First-principles data

DFT-r2SCAN run on CsCuAs (C2/m), -1.5% biaxial strain in the (100) plane finished: cell length a = 14.19 angstrom, lattice constant b = 4.106 angstrom, lattice parameter c = 6.645 angstrom, ρ = 4.874 g cm⁻³, perpendicular strain ε_⊥ along the (100) normal = 1.153 %
DFT-r2SCAN run on Sc2Zr3N4 (P-3m1) finished: cell length a = 3.233 angstrom, lattice parameter c = 13.11 angstrom, ρ = 5.873 g cm⁻³, mean nearest-neighbour distance = 2.260 angstrom
AFQMC run on CBrN (Imm2) finished: atomisation energy per atom = 4.089 eV atom⁻¹
DFT-r2SCAN run on Ta2W3Ni (C2, #5), 8 GPa finished: V/N = 15.5 Å3/atom
DFT (LDA) run on MoPt3Se5Te3 (P3m1) (remark: doubtful: it includes the strain energy of another functional's geometry) finished: heat of formation = -0.29 eV atom⁻¹
PET-OMAD-S (machine-learned potential) run on Sn4Mg2S3Se3 (C2/m, #12), 6 GPa finished: V/N = 21.1 Å3/atom
DFT-PBEsol run on CuAgAl2S3Te (Cm, #8) finished: effective mass of electrons = 0.20 m₀
MACE-MPA-0 (machine-learned potential) run on Mo2Sn3S6Se4 (P3m1, #156) (remark: doubtful: it includes the strain energy of another functional's geometry) finished: heat of formation = -0.32 eV atom⁻¹
r2SCAN+D3(BJ) run on HfZrTiSe6 (Cm) finished: ⟨d⟩ from the Se site to its 3 NNs = 2.635 angstrom
DFT-r2SCAN run on MnPd4Cu3Ni (Fmm2, #42), 6 GPa finished: magnetic moment per atom = 0.60 μB per atom
WC run on PbB2Te4 (I422) finished: heat of formation = 0.12 eV atom⁻¹
DFT-HSE06 run on CdSr2O3 (C2/m, #12) finished: V/N = 15.6 Å3/atom
SOGGA run on MoCu5 (Cmmm, #65), lattice parameters set to MoNi5 values finished: density of states N(E) averaged over approximately E_F ± 0.2 eV = 0.918 states/eV per atom
HSE06+D3(BJ) run on C4H10Br2CuN10 (P-1, #2), 4 GPa finished: magnetic moment per atom = 0.04 μB per atom
HSE06+D3(BJ) run on ZrTeFI (R3m, #160) finished: V/N = 23.6 Å3/atom
DFT-r2SCAN run on Pd3Ni3Ge2Si2 (Cm, #8) finished: heat of formation = -0.33 eV atom⁻¹